First-principles data

When trigonal Y₆O (P3̄1m) is calculated with SevenNet-l3i5 (machine-learned potential), the V/N is 27 Å^3/atom.